* Hf5Zr2N7 (space group R-3m): PBE enthalpy of formation -1.74 eV atom⁻¹
* 1T-hafnium disulfide: optB86b-vdW (remark: doubtful: it includes the strain energy of another functional's geometry) enthalpy of formation -1.75 eV atom⁻¹